Task: estimate the DFT-r2SCAN result for Ag₅Li₃F₈ [R3̄m].
Answer: r2SCAN gap without the coupling 0.12 eV

Q: What does DFT-r2SCAN give for formic acid (CH₂O₂) [Pna2₁]?
A: The r2SCAN gap without the coupling is 5.55 eV.

Task: estimate the DFT-r2SCAN result for CuRhSrH₆ [P312].
Answer: r2SCAN gap without the coupling 0.33 eV

Task: estimate the DFT-r2SCAN result for C₆H₅CuOS [P2₁2₁2₁].
Answer: r2SCAN gap without the coupling 1.47 eV

Task: estimate the DFT-r2SCAN result for Sr6Mg7H26 [C2/m].
Answer: r2SCAN gap without the coupling 3.49 eV

Q: What does DFT-r2SCAN give for ZrLa₃Cs₃Se₈ [R3̄m]?
A: The r2SCAN gap without the coupling is 2.02 eV.

Task: estimate the DFT-r2SCAN result for BiFe₂Nb₂Sb [Pm].
Answer: r2SCAN gap without the coupling 0.77 eV

Task: estimate the DFT-r2SCAN result for Ba₃PbS₄O₁₆ [Pm].
Answer: r2SCAN gap without the coupling 5.57 eV